First-principles data

Sc5Co4Si10 (space group P4/mbm, no. 127); DFT-r2SCAN; absorption of a small sphere in water (400 to 700 nm) 14 μm²/μm³; absorption of a small sphere in water (700 to 1350 nm) 5.4 μm²/μm³
LuNiP (space group P6_3/mmc, no. 194); DFT-r2SCAN; absorption of a small sphere in water (400 to 700 nm) 21 μm²/μm³; absorption of a small sphere in water (700 to 1350 nm) 7.8 μm²/μm³
MnAl3 (space group I4/mmm, no. 139); DFT-r2SCAN; absorption of a small sphere in water (400 to 700 nm) 9.2 μm²/μm³; absorption of a small sphere in water (700 to 1350 nm) 3.6 μm²/μm³
Hf2CuIn (space group P4/mmm); DFT-r2SCAN; absorption of a small sphere in water (400 to 700 nm) 18 μm²/μm³; absorption of a small sphere in water (700 to 1350 nm) 5.1 μm²/μm³
Pd5AgAu4 (space group P4/mmm, no. 123); DFT-r2SCAN; absorption of a small sphere in water (400 to 700 nm) 20 μm²/μm³; absorption of a small sphere in water (700 to 1350 nm) 5.4 μm²/μm³
Y3RhPt2InSn2 (space group Amm2, no. 38); DFT-r2SCAN; absorption of a small sphere in water (400 to 700 nm) 12 μm²/μm³; absorption of a small sphere in water (700 to 1350 nm) 5.9 μm²/μm³
Zr2Mo (space group Cmcm, no. 63); DFT-r2SCAN; absorption of a small sphere in water (400 to 700 nm) 13 μm²/μm³; absorption of a small sphere in water (700 to 1350 nm) 4.5 μm²/μm³
Zr4CAs2N (space group P-3m1); DFT-r2SCAN; absorption of a small sphere in water (400 to 700 nm) 15 μm²/μm³; absorption of a small sphere in water (700 to 1350 nm) 5.9 μm²/μm³